Calculated properties

[PBEsol on r2SCAN geometries] iridium monosilicide [Pnma], Mo impurity, rich limits set by the pure elements or spontaneous vacancies, ignoring other compounds (remark: the same calculation in r2SCAN missed its lab check; this route is in doubt): equilibrium activation energy Q for diffusion via Ir vacancies in the Ir-rich limit, measured from its lowest-energy site = 4.69 eV, activation energy for Ir-vacancy-mediated diffusion at equilibrium under Si-rich conditions, referenced to the most stable site = 3.17 eV